Simulation summary

orthorhombic Si2CN4 (space group Aea2, #41), platinum interstitial by DFT (r2SCAN) → r_min(Pt–N), charge state q = +2 2.07 angstrom, r_min(Pt–C), charge state q = 0 2.04 angstrom, r_min(Pt–C), charge state q = -2 2.02 angstrom, r_min(Pt–C), charge state q = -3 2.00 angstrom